Calculated properties

Within HSE, neutral antisite Hf on the Mg sublattice (HfMg) (13-fold site) in Mg$_{2}$Hf$_{2}$Pt$_{3}$ (R3m) (28-atom supercell, referenced to the pure elements) (remark: doubtful: it includes the strain energy of another functional's geometry) is found to have a defect formation enthalpy ΔH$_{f}$ of 0.7 eV.